First-principles data

When hexagonal Ce<sub>5</sub>Ru<sub>19</sub>P<sub>12</sub> [P-62m] is calculated with r2SCAN, the formation energy is -0.95 eV per atom.

We ran r2SCAN+U+rVV10 on monoclinic CsTl<sub>2</sub>WCl<sub>8</sub> [P2/m] and found that its formation energy is -1.23 eV per atom.

When tetragonal CaPtGe<sub>3</sub> [I4mm] is calculated with r2SCAN, the formation energy is -0.59 eV per atom.

We ran r2SCAN on tetragonal Ag<sub>2</sub>Zn<sub>2</sub>Ga [P4/mbm] and found that its formation energy is 0.08 eV per atom.

We ran r2SCAN on orthorhombic CaSO<sub>3</sub> [Ama2] and found that its formation energy is -2.26 eV per atom. Measurements on CaSO3 (phase not stated) find a formation enthalpy of -1156 kJ/mol (298 K).

When triclinic Li<sub>8</sub>FeO<sub>6</sub> [P-1] is calculated with r2SCAN+U, the formation energy is -1.94 eV per atom.

We ran r2SCAN+rVV10 on monoclinic Tl<sub>2</sub>MnUTe<sub>4</sub> [P2/m] and found that its formation energy is -0.64 eV per atom.

When monoclinic C<sub>6</sub>H<sub>5</sub>Ag<sub>2</sub>ClO<sub>5</sub>S [P2<sub>1</sub>/c] is calculated with r2SCAN+rVV10, the formation energy is -0.46 eV per atom.

We ran r2SCAN+U on triclinic LiMo<sub>6</sub>Cl<sub>13</sub> [P-1] and found that its formation energy is -0.96 eV per atom.

We ran r2SCAN on orthorhombic Ba<sub>3</sub>In<sub>3</sub>Sn<sub>8</sub> [Immm] and found that its formation energy is -0.38 eV per atom.

When TiCu5In2 [P4/mmm] is calculated with r2SCAN, the formation energy is -0.04 eV per atom.

When rhombohedral Rb<sub>4</sub>ScPa<sub>3</sub>Te<sub>8</sub> [R-3m] is calculated with r2SCAN+rVV10, the formation energy is -1.22 eV per atom.

When tetragonal Ag<sub>6</sub>CuSe<sub>4</sub> [I-42m] is calculated with r2SCAN, the formation energy is -0.09 eV per atom.

We ran r2SCAN+rVV10 on Tl3Tb2DyTe6 [C2/m] and found that its formation energy is -1.24 eV per atom.

We ran r2SCAN on orthorhombic GdFe<sub>6</sub>Sn<sub>6</sub> [Cmcm] and found that its formation energy is -0.07 eV per atom.

We ran r2SCAN on cubic Ca<sub>8</sub>Rh [Fm-3m] and found that its formation energy is -0.14 eV per atom.